Computed values

Task: estimate the harmonic transition-state theory on rev-vdW-DF2 result for HI(ads) → H(ads) + I(ads) on Rh(111) at 11.9 nm⁻² F precoverage (slab area 1.01 × 10⁻¹⁴ cm² per cell) (remark: this method missed its lab check on clean surfaces' barriers; no saddle, as the path falls straight to the products).
Answer: log10 of the backward rate constant in s⁻¹ (300 °C, per site at unit coverages) 7.5